Task: estimate the DFT (r2SCAN) result for amorphous Si oxynitride with 12% N (remark: a learned potential made the glass).
Answer: static dielectric constant 4.41

Task: estimate the DFT (r2SCAN) result for melt-quenched amorphous Si₀.₆₄Mg₀.₃₆O₁.₁₉₃N₀.₂₉₈ (remark: a learned potential made the glass).
Answer: static dielectric constant 6.99

Task: estimate the DFT (r2SCAN) result for melt-quenched amorphous 59.4HfO₂·14.3La₂O₃·26.3SiO₂ (remark: a learned potential made the glass).
Answer: static dielectric constant 16.3

Q: What does DFT (r2SCAN) give for amorphous Nb47Ti47Si6 oxide (remark: a learned potential made the glass)?
A: The static dielectric constant is 25.1.

Q: What does DFT (r2SCAN) give for melt-quenched amorphous Hf₀.₇₁Si₀.₂Al₀.₀₉O₀.₇₈₂N₀.₇₈₂ (remark: a learned potential made the glass)?
A: The static dielectric constant is 21.5.

Task: estimate the DFT (r2SCAN) result for amorphous Al65Si35 oxynitride with 44% N (remark: a learned potential made the glass).
Answer: static dielectric constant 8.56

Task: estimate the DFT (r2SCAN) result for melt-quenched amorphous 88.3SiO₂·11.7P₂O₅ (remark: a learned potential made the glass).
Answer: static dielectric constant 4.18

Task: estimate the DFT (r2SCAN) result for amorphous Hf69Si31 oxide (remark: a learned potential made the glass).
Answer: static dielectric constant 13.2

Q: What does DFT (r2SCAN) give for melt-quenched amorphous 56SiO₂·27.5TiO₂·9.9La₂O₃·6.6ZrO₂ (remark: a learned potential made the glass)?
A: The static dielectric constant is 11.2.

Task: estimate the DFT (r2SCAN) result for melt-quenched amorphous SiO₀.₇₂₄N₀.₈₅ (remark: a learned potential made the glass).
Answer: static dielectric constant 6.76

Task: estimate the DFT (r2SCAN) result for melt-quenched amorphous 75.8SiO₂·18.6K₂O·5.6P₂O₅ (remark: a learned potential made the glass).
Answer: static dielectric constant 5.27

Task: estimate the DFT (r2SCAN) result for amorphous Zn39Ge28W20Ga13 oxide (remark: a learned potential made the glass).
Answer: static dielectric constant 10.8